Simulation summary

We ran r2SCAN+rVV10 on Ca on the In site in InSiTe3 (#162) (1 out of 6) and found that its ΔE_sub is -1.9 eV.
We ran PBEsol on As on the Si site (6-fold site) in Zr10Si7 (#162) (1 out of 21) and found that its ΔE_sub is -1.2 eV.
When Ni substituting for Al (3-fold site) in RhAl3 (P63/mmc) (1 in 24) is calculated with PET-OMat-S (machine-learned potential), the ΔE_sub is 0.1 eV.
When Ga on the Zn site (site 1 of 3) in Ba2PdZn4Ge3 (#21) (1 out of 12) is calculated with LDA (remark: doubtful: it includes the strain energy of another functional's geometry), the ΔE_sub is -0.2 eV.
We ran BEEF-vdW on Se on the O site in RbAgO2 (#15) (1 out of 16) (remark: doubtful: it includes the strain energy of another functional's geometry) and found that its ΔE_sub is 1.0 eV.
When Si on the Nb site in cubic NbC (1 out of 16) is calculated with PET-MAD-S 1.6 (machine-learned potential), the ΔE_sub is 3.2 eV.
When Sb on the Bi site in LiGeBiTe3 (#156) (1 out of 4) is calculated with PBEsol, the ΔE_sub is 0.2 eV.
We ran PBEsol on Ge on the Ga site in GaSiTe4 (#82) (1 out of 8) and found that its ΔE_sub is 0.5 eV.
When I on the Se site in a sheet of SbSeCl (1 out of 10) is calculated with LDA (remark: doubtful: it includes the strain energy of another functional's geometry), the ΔE_sub is 0.1 eV.
When In substituting for Mg (next to 8 Pt and 4 Zn) in Mg3Pt4Zn (C2/m) (1 in 12) is calculated with PBEsol, the ΔE_sub is 0.8 eV.
When Cu substituting for Fe in ZrFe3B2 (P6/mmm) (1 in 18) is calculated with PBEsol, the ΔE_sub is 0.8 eV.
When Bi on the As site in Sc4AsSb3 (#65) (1 out of 4) is calculated with PET-OMat-S (machine-learned potential), the ΔE_sub is 1.3 eV.
When Ag substituting for Sn in SnTi3O7 (P21/m) (1 in 4) is calculated with r2SCAN+rVV10 (remark: doubtful: it includes the strain energy of another functional's geometry), the ΔE_sub is 2.0 eV.
When Fe on the Cu site in ScCoCuSn (#216) (1 out of 8) is calculated with PET-OMat-S (machine-learned potential), the ΔE_sub is 0.0 eV.
We ran PBEsol on Ag on the Pd site (10-fold site) in Pd2GeSi (#99) (1 out of 16) and found that its ΔE_sub is 1.8 eV.
When Ta on the W site in WCrCo2 (#123) (1 out of 8) is calculated with r2SCAN+SOC, the ΔE_sub is -0.4 eV.
We ran HSE06 on Si substituting for Al (site 1 of 3) in GaAl3N2As2 (Pm) (1 in 12) (remark: doubtful: it includes the strain energy of another functional's geometry) and found that its ΔE_sub is 2.2 eV.
When Pd substituting for Co in Ti2CoGa (P4/mmm) (1 in 8) is calculated with r2SCAN, the ΔE_sub is -0.4 eV.
We ran PET-MAD-S 1.6 (machine-learned potential) on Hf on the Zn site in InGaZnO4 (#160) (1 out of 4) and found that its ΔE_sub is -2.0 eV.
We ran PET-OMAD-S (machine-learned potential) on Ag on the Mg site in MgPt5As (#123) (1 out of 4) and found that its ΔE_sub is 2.7 eV.
We ran SCAN+rVV10 on Ga on the B site (6-fold site) in Ru2B3 (#194) (1 out of 24) (remark: doubtful: it includes the strain energy of another functional's geometry) and found that its ΔE_sub is 2.1 eV.
When Fe on the Zn site (site 5 of 5) in CdZn5S2Se4 (#1) (1 out of 10) is calculated with MS-PBEl (remark: doubtful: it includes the strain energy of another functional's geometry), the ΔE_sub is 1.0 eV.
When Mn on the Cu site in LuCuAs2 (#129) (1 out of 8) is calculated with HSE06 (remark: doubtful), the ΔE_sub is -0.5 eV.
We ran LDA on C on the P site (site 1 of 2) in MgSb2P2O10 (#1) (1 out of 6) (remark: doubtful: it includes the strain energy of another functional's geometry) and found that its ΔE_sub is 4.6 eV.